Calculated properties

| formula | symmetry | method | lowest zone-center optical phonon frequency (negative if imaginary) [1/cm] |
|---|---|---|---|
| lithium barium gold arsenide LiBa2AuAs2 | P-6m2, No. 187 | N12 | 61.91 |